crystal & symmetry & system & theory & result \\
\hline
LiZr & P4/nmm & (100) surface plane, 6.0 Å film & DFT (r2SCAN) & electronic density of states near the Fermi level (within about 0.2 eV) 1.068 states/eV per atom \\
TiZrN$_{2}$ & P4/mmm & (110) surface plane, 8.8 Å film & DFT (PBE) & electronic density of states near the Fermi level (within about 0.2 eV) 0.467 states/eV per atom \\
MoSi2-type CuHf$_{2}$ & I4/mmm & (001) surface plane, 22.3 Å film & DFT (r2SCAN) & electronic density of states near the Fermi level (within about 0.2 eV) 1.080 states/eV per atom \\
Al$_{5}$Co & - & (001)-cut slab, about 13 Å thick ({111} on the underlying cubic axes) & DFT (r2SCAN) & electronic density of states near the Fermi level (within about 0.2 eV) 0.504 states/eV per atom \\
L12 AuCu3 & Pm-3m & - & DFT (PBEsol) & electronic density of states near the Fermi level (within about 0.2 eV) 0.285 states/eV per atom \\
HfWN2 & P-6m2 & (11-20) surface, 5.5 Å film & DFT (PBEsol) & electronic density of states near the Fermi level (within about 0.2 eV) 0.193 states/eV per atom \\
vulcanite CuTe & Pmmn & - & r2SCAN+D4 & electronic density of states near the Fermi level (within about 0.2 eV) 0.326 states/eV per atom; mean magnitude of the group velocity on the Fermi surface 7.629 10⁵ m/s \\
Ti$_{3}$S$_{4}$ & P6$_{3}$/m & (0001) surface plane, 6.7 Å film & DFT (PBE) & electronic density of states near the Fermi level (within about 0.2 eV) 0.797 states/eV per atom \\
Ge$_{3}$C & R3m & - & DFT (r2SCAN) & electronic density of states near the Fermi level (within about 0.2 eV) 0.134 states/eV per atom \\
MnCoB4 & Pmm2 & - & DFT (PBEsol) & electronic density of states near the Fermi level (within about 0.2 eV) 0.267 states/eV per atom \\
WC & Cmcm & - & DFT (r2SCAN) & electronic density of states near the Fermi level (within about 0.2 eV) 0.404 states/eV per atom; mean magnitude of the group velocity on the Fermi surface 7.440 10⁵ m/s \\
VTiSi$_{4}$ & Amm2 & (010) surface plane, 5.2 Å film & DFT (PBEsol) & electronic density of states near the Fermi level (within about 0.2 eV) 0.725 states/eV per atom \\